r²SCAN gives the (1 0 2̄) facet of CsCuHfS₃ (cesium copper hafnium sulfide) (P2₁/m) a surface energy per unit area of 0.41 J m⁻².
r²SCAN gives NiInC (nickel indium carbide) (Pm) a theoretical bandgap of 0.00 eV.
HSE gives Al(IO₃)F₂ (P6₃) a theoretical lowest direct bandgap of 4.31 eV.
r²SCAN gives NiCoSeS₃ (P2₁) a largest site-resolved magnetic moment of 1.26 Bohr magnetons, a spontaneous magnetization of 0.13 T, an absolute spin polarisation at the Fermi level of 100 % and an energy of the lowest non-ferromagnetic order relative to the ferromagnetic state of -28 meV per magnetic atom.
HSE gives TiGeNOF₉ (P2₁2₁2₁) a theoretical lowest direct bandgap of 5.35 eV.
r2SCAN+rVV10 predicts that MgMnTe₂ (magnesium manganese telluride) (P3m1) has a net magnetization of 0.00 μB per atom.
r²SCAN predicts that LiPtH₃ (lithium platinum hydride) (Cmcm) has a crystal density of 7.28 g/cm^3, an energy above the convex hull of competing phases of 90 meV atom⁻¹, a crystal binding energy relative to isolated atoms of 3.14 eV atom⁻¹ and a Fermi-level density of states of 0.05 per eV per atom.
r2SCAN+rVV10 gives BaV2OTe2 (P4/mmm) a net magnetization of 0.00 μB per atom.